formula  symmetry  case  theory  electron affinity [eV]
CaMg$_{2}$Sb$_{2}$  P$\bar{3}$m1, no. 164  (10$\bar{1}$1) surface, slab thickness = 10.6 Å  r²SCAN  3.86